Calculated properties

According to r2SCAN+rVV10, Br8MgNa6 [Fm-3m, cubic] has a field gradient Vzz (Na) of 0.181 ×10²¹ V/m², a field gradient's asymmetry (Na) of 0.61, a quadrupole coupling size (Na) of 0.455 MHz, a highest NQR line (Na) of 0.241 MHz and a field gradient Vzz (Mg) of 0.00 ×10²¹ V/m².

According to DFT-r2SCAN, P2PtS3Sc6 [C2/m, monoclinic] has a colour CIELAB (L*) of 60, a colour CIELAB (a*) of 6, a colour CIELAB (b*) of -7 and a colour CIELAB (C*) of 9.